According to DFT (r2SCAN), the (010) surface of Ba2HfOS3 (Immm) (12.4 Å film) has an ionization potential of 4.3 eV.

According to hybrid DFT (HSE06), the (010) surface of MgLa2PtO6 (P21/c) (11.3 Å film) has a computed lowest direct band-gap energy E$_{dir}$ of 2.045 eV.

At the HISS level, the (110) tetragonal B$_2$PAs surface (#122) (9.8 Å thick) shows a computed E$_{gap}$ of 1.6 eV.

At the PET-OMAD-S (machine-learned potential) level, Vac$_{Au}$ (q = 0) in tetragonal RhPt$_6$Au (#123) (32-atom cell, chemical potentials of the pure elements) shows a defect formation enthalpy ΔH$_f$ of 0.8 eV.

At the DFT (r2SCAN) level, Va$_{O}$ (q = 0) (site 3 of 4) in monoclinic V$_3$SnO$_8$ (#3) (24 atoms/cell) shows an average displacement of first-nearest-neighbor atoms away from the defect site of 0.190 Å and a largest atomic shift in the host crystal of 0.230 Å.

At the hybrid DFT (HSE06) level, the (100) orthorhombic Cs$_3$AuGe$_4$ surface (#59) (17.8 Å thick) shows a surface energy of 0.3 J m-2.

At the DFT (r2SCAN) level, orthorhombic KLiBr$_2$ (#63) shows a volume per atom of 29 Å3/atom.

At the DFT (r2SCAN) level, Mo$_{Ti}$ in orthorhombic CaTiO$_3$ (12.5% Mo substitution) (remark: doubtful: differences from other cells or methods may come from unequal k-meshes, smearings or other settings) shows a maximum local spin moment of 0.966 μ_B.

According to BLYP, Bi$_{Ti}$ (q = 0) in tetragonal CuTi$_2$Bi$_3$ (#115) (24 atoms/cell) has an electronic DOS in a window of about ±0.4 eV centered on the Fermi energy of 0.693 states/eV per atom.

At the DFT-PBEsol level, the (11-20) surface of Ag3Cu2Al2 (R3m) (7.0 Å film) shows a WF of 4.3 eV.

At the DFT (r2SCAN) level, monoclinic CoPSe (#14) shows a unit cell dimension a of 5.785 Å, a length of lattice vector b of 5.572 Å and a length of lattice vector c of 5.731 Å.

According to rVV10, a freestanding sheet of monoclinic Sb$_3$AsS$_6$ (#11) (number of layers: 1) has an electron affinity of 4.6 eV.